Calculated properties

fcc Cu bicrystal with an asymmetric 52.2° Σ75 boundary (3 -4 0)∥(2 -11 10) and interstitial F at the boundary, rank 57 among 62 sites, lowest MLIP energy first, solute density 1.04 nm⁻² by DFT-r2SCAN (remark: it moved off that site as it relaxed) -> shortest F-Cu distance 2.04 Å, Bader charge of the F solute -0.76 e, Voronoi volume of the F solute 11.6 Å³